## non-crystalline InGaZnO$_{4}$, O atom (bonded to 1 In and 2 Ga; 3.87 Å from the defect) at an O vacancy (charge +2; the missing O was bonded to 3 In and 1 Zn; nearest metals Zn at 1.7 Å, In at 2.2 Å, In at 2.3 Å, Ga at 3.1 Å and Ga at 3.3 Å)
r2SCAN meta-GGA results
remark: not checked against measurements; a learned potential made the glass; includes a lasting rearrangement of the glass; without the cell's charged background, about 0.2 eV higher per unit of positive charge; with the core hole its sign may differ
initial-state O 1s core-level shift (CLS) from the mean O binding energy in the defect-free film: 0.17 eV
initial-state O 1s core-level binding energy shift relative to the same atom in the defect-free structure: 0.29 eV